We ran r²SCAN on the (010) surface of Ca2ZrSnS6 (P21/c) (3.5 Å film) and found that its electron affinity is 4.4 eV.
We ran GGA-PBEsol on Cd at the Ga position (next to 12 Fe and 2 Ga) in Ga3Fe13 (Amm2, no. 38) (1 in 6) and found that its density of states within about 0.4 eV of the Fermi level is 0.870 states/eV per atom, its spin polarisation near the Fermi level is -17.51 %, its net spin moment of the cell is 57.41 μB and its largest spin moment on one atom is 2.449 μB.
We ran MGGAC on MgSc2Hf (P4/mmm) and found that its density of states within about 0.2 eV of the Fermi level is 0.788 states/eV per atom and its mean Fermi velocity is 2.863 10⁵ m/s.
We ran r²SCAN on a neutral Ti vacancy (7-fold site) in CoIr2Ti4 (R-3m, no. 166) (28-atom cell) and found that its mean outward shift of the defect site's first shell of neighbours is 0.046 Å and its largest shift of a host atom is 0.144 Å.
We ran r²SCAN on a neutral Cu interstitial defect in Zn3CdMg4O8 (P3m1, no. 156) (48-atom cell, from the pure elements) and found that its formation energy is 2.6 eV.
We ran PBEsol+DMFT on MoF5 (C2/c) and found that its largest lasting moment of a d shell in the paramagnet is 0.913 μB and its largest instantaneous moment of a d shell is 1.505 μB.
When Ni2Co2TaZr (Imm2, no. 44) is calculated with r²SCAN, the volume is 13 Å³/atom.
We ran optPBE-vdW on a neutral Sr vacancy (5-fold site) in Sr3In2As4 (C2/m) (27-atom cell) and found that its theoretical widest gap near the Fermi level is 0.296 eV and its theoretical gap between filled and empty levels is 0.000 eV.
When AlGa2Ni3(10-10) surface (P-3m1, no. 164) (10.5 Å film) is calculated with HSEsol, the theoretical band gap is 0.0 eV.
When V9Mo2 (C2/m) is calculated with PET-OMat-S (machine-learned potential), the formation energy is 0.0 eV/atom.
When B3P2As(11-20) surface (P3m1, no. 156) (9.8 Å film) is calculated with HSE (remark: doubtful: it includes the strain energy of another functional's geometry), the surface energy is 1.9 J/m2.
When a freestanding sheet of SbSeCl (P63mc, no. 186) (3 layers) is calculated with evGW0@r²SCAN (remark: doubtful), the theoretical band gap is 0.9 eV.
When Li2RbKTe2 (P4mm, no. 99) is calculated with PET-OMat-S (machine-learned potential), the elastic Debye temperature is 186.0 K.
We ran SCAN+rVV10 on Ir3Ru3V2 (Pm, no. 6) and found that its density of states within about 0.4 eV of the Fermi level is 0.929 states/eV per atom.
We ran HSE on ordered Mg2.5Zn0.5Ga2(110) surface (P4/mmm, no. 123) (9.3 Å film) and found that its theoretical band gap is 0.0 eV.
When Fe at the Si position in monoclinic Cu2SiS3 (1 in 6) is calculated with r²SCAN+rVV10, the substitution energy is 0.5 eV.
When In2Au4MgCa (R-3m, no. 166) is calculated with r²SCAN, the formation energy is -0.5 eV/atom.
We ran r²SCAN+D3(BJ)-ATM on a neutral S vacancy (site 1 of 3) in VBa2S4 (P21/m, no. 11) (28-atom cell, from the pure elements) (remark: doubtful: it includes the strain energy of another functional's geometry) and found that its formation energy is 3.4 eV.
We ran PBEsol+DMFT on Pt at the Si position in Fe3Si (Fm-3m, no. 225) (1 in 8) and found that its largest lasting moment of a d shell in the paramagnet is 2.368 μB and its largest instantaneous moment of a d shell is 2.634 μB.
When Zn at the Mg position in MgCa3O4 (Pmmm, no. 47) (1 in 4) is calculated with GGA-PBEsol, the substitution energy is 2.6 eV.
We ran PET-OMAD-S (machine-learned potential) on Ru3Ta2La (P4/mmm, no. 123) and found that its bulk modulus is 170 GPa.
When Pd at the Ag position in Ag2Rh2La3Ge4 (Immm, no. 71) (1 in 6) is calculated with HSE, the substitution energy is -1.5 eV.
We ran rVV10 on Fe substituting for Ti in 1T-TiS2 (P-3m1) (25% Fe) (remark: doubtful: the moment doesn't fit the electron count, so bands are partly filled on this k-mesh) and found that its density of states within about 0.4 eV of the Fermi level is 0.455 states/eV per atom, its spin polarisation near the Fermi level is -47.28 %, its net spin moment of the cell is 1.853 μB and its largest spin moment on one atom is 1.628 μB.
When SrV2O6 (C2/c) is calculated with GGA-PBEsol, the theoretical smallest direct gap is 3.217 eV.
When Al at the Pd position (4-fold site) in Pd2Si (P31m, no. 157) (1 in 18) is calculated with PET-OMat-S (machine-learned potential), the substitution energy is 1.1 eV.
When GaCo3Ge2 (P6/mmm, no. 191) is calculated with r²SCAN, the lattice constant a is 4.955 Å and the lattice constant c is 3.831 Å.
When MoWSSe3 (P2/m, no. 10) is calculated with r²SCAN+rVV10, the hole mass (harmonic mean over directions) is 0.937 m_e.
When a neutral Y vacancy in AlYSi2 (P-3m1, no. 164) (32-atom cell) is calculated with WC (remark: doubtful), the density of states within about 0.4 eV of the Fermi level is 0.258 states/eV per atom.
We ran LDA on Si at the Ge position (site 1 of 3) in Ni12Pt2Ge7 (P-6, no. 174) (1 in 14) (remark: doubtful: it includes the strain energy of another functional's geometry) and found that its substitution energy is -0.7 eV.
When ZnAg2F5 (Cmcm, no. 63) is calculated with SevenNet-0 (machine-learned potential), the volume is 17 Å³/atom.
When a neutral Sn vacancy in Sn2GaIn6 (C2/m, no. 12) (27-atom cell, from the pure elements) is calculated with r²SCAN, the formation energy is 0.1 eV.
We ran r²SCAN+rVV10 on MgCaGe(001) surface (Pnma, no. 62) (4.1 Å film) and found that its electron affinity is 2.2 eV.